First-principles data

TiVSe2Te2 [Pm, No. 6] by PBE+D3(BJ) → volume 22.2 Å³/atom
Cu4Al [R-3m] by SevenNet-0 (machine-learned potential) → volume 12.4 Å³/atom